DFT results

lithium orthoniobate in #31 by HSE06 hybrid DFT => calculated bandgap energy 6.86 eV
ordered CaSe0.5S0.5 in #166 by DD-RSH-CAM with spin-orbit coupling => calculated bandgap energy 3.69 eV
Mg2ThC2 in #164 by DD-RSH-CAM with spin-orbit coupling => calculated bandgap energy 1.24 eV
AuCa2PBr2 in #194 by r2SCAN meta-GGA => calculated bandgap energy 0.00 eV
MgSrS4 in #97 by HSE06+D3 => calculated bandgap energy 1.87 eV
ordered Na0.5Li0.5WNF4 in #1 by HSE06 hybrid DFT => calculated bandgap energy 4.13 eV
Pb2TlRbF6 in #38 by HSE06 hybrid DFT => calculated bandgap energy 4.20 eV
InBe2CuTe4 in #82 by r2SCAN meta-GGA => calculated bandgap energy 1.13 eV